Computed values

Th3NpN6 in R-3, rhombohedral was studied in r²SCAN, where its average QTAIM charge of Th equals 2.47 e, its average QTAIM charge of Np equals 2.36 e and its average QTAIM charge of N equals -1.63 e.
Within r²SCAN, Ba2Ni4CuSi4 in C2/m, monoclinic is found to have an average QTAIM charge of Ba of 1.24 e, an average QTAIM charge of Ni of -0.60 e, an average QTAIM charge of Cu of 0.07 e and an average QTAIM charge of Si of -0.04 e.
Zr2CuGeSi3 in Cmcm, orthorhombic was studied in r²SCAN, where its average QTAIM charge of Zr equals 1.48 e, its average QTAIM charge of Cu equals -0.29 e, its average QTAIM charge of Ge equals -0.63 e and its average QTAIM charge of Si equals -0.68 e.
CuAlBrCl3 in P1, triclinic was studied in r2SCAN+rVV10, where its average QTAIM charge of Cu equals 0.63 e, its average QTAIM charge of Al equals 2.43 e, its average QTAIM charge of Br equals -0.71 e and its average QTAIM charge of Cl equals -0.78 e.
Within r²SCAN, Cu11In9 in P2/m, monoclinic is found to have an average QTAIM charge of Cu of -0.23 e and an average QTAIM charge of In of 0.28 e.
Within r²SCAN, PdAg6Au5 in C2/m, monoclinic is found to have an average QTAIM charge of Pd of -0.06 e, an average QTAIM charge of Ag of 0.16 e and an average QTAIM charge of Au of -0.18 e.
FeTh8S17 in C2/m, monoclinic was studied in r²SCAN, where its average QTAIM charge of Fe equals 1.19 e, its average QTAIM charge of Th equals 2.39 e and its average QTAIM charge of S equals -1.20 e.
HfTiFe2 in P4/mmm was studied in r²SCAN, where its average QTAIM charge of Hf equals 1.30 e, its average QTAIM charge of Ti equals 1.33 e and its average QTAIM charge of Fe equals -1.31 e.
Within r²SCAN, CuAu14Al in Amm2, orthorhombic is found to have an average QTAIM charge of Cu of 0.35 e, an average QTAIM charge of Au of -0.15 e and an average QTAIM charge of Al of 1.79 e.
BaGa2Te4 in I422, tetragonal was studied in r2SCAN+rVV10, where its average QTAIM charge of Ba equals 1.44 e, its average QTAIM charge of Ga equals 0.71 e and its average QTAIM charge of Te equals -0.72 e.
Within r²SCAN, TaNbCrRu in F-43m, cubic is found to have an average QTAIM charge of Ta of 0.80 e, an average QTAIM charge of Nb of 0.92 e, an average QTAIM charge of Cr of -0.15 e and an average QTAIM charge of Ru of -1.57 e.
Within r²SCAN, KCuF6 in C2/m is found to have an average QTAIM charge of K of 0.93 e, an average QTAIM charge of Cu of 1.91 e and an average QTAIM charge of F of -0.47 e.
Y3Te2Se in I4/mmm, tetragonal was studied in r2SCAN+rVV10, where its average QTAIM charge of Y equals 1.62 e, its average QTAIM charge of Te equals -1.55 e and its average QTAIM charge of Se equals -1.78 e.
Within r²SCAN, Pr3Ru2Ge2 in Pbcm, orthorhombic is found to have an average QTAIM charge of Pr of 1.34 e, an average QTAIM charge of Ru of -1.08 e and an average QTAIM charge of Ge of -0.92 e.
Within r²SCAN, MnCoNiGe in F-43m, cubic is found to have an average QTAIM charge of Mn of 0.66 e, an average QTAIM charge of Co of -0.14 e, an average QTAIM charge of Ni of -0.35 e and an average QTAIM charge of Ge of -0.17 e.
Within r2SCAN+rVV10, C2H10Co2F4N2O6P2 in C2/c, monoclinic is found to have an average QTAIM charge of F of -0.81 e.